Simulation summary

adsorbate-free hexagonal La2O3(0001), O atom (bonded to C, and to La of the surface; accepting an H bond from O) of intact adsorbed hexafluoroacetylacetone (enol), 0.83 nm⁻² coverage / r2SCAN ΔSCF on r2SCAN+rVV10 geometries (remark: its lab check passed, but had no case like this; the substrate's O line converged slowly; a little less sure, as it converged slowly) / XPS chemical shift of O 1s from the substrate component: 2.79 eV / ΔBE_final(O 1s) vs. substrate peak: 1.22 eV